With r2SCAN, we obtain for Ca on Al's site next to Si on Al's site in wurtzite AlN (space group P63mc) (charge 0, atom: Ca with 5 N at 2.18 to 2.95 Å, part of the defect) a Bader charge of Ca (ground state) of 1.40 e. With r2SCAN, we obtain for calcium diffusing by the vacancy mechanism in titanium silicide (TiSi2) (space group #63) (replacing silicon, paired with a silicon vacancy, with a < c < b) a Bader charge of Ca (in the lowest state) of 1.15 e, a magnetic moment of Ca (in the lowest state) of 0 μB, a relaxation volume (in the lowest state) of 6.8 Å³, a shortest Ca-Ti distance (in the lowest state) of 2.65 Å and a shortest Ca-Si distance (in the lowest state) of 2.81 Å. With r2SCAN, we obtain for a Ca_La-N_O pair in rhombohedral LaAlO3 (space group #167) (charge +2, atom: Ca with 1 N at 2.29 Å, 9 O at 2.34 to 2.87 Å and 1 Al at 2.88 Å, part of the defect) a Bader charge of Ca (ground state) of 1.58 e.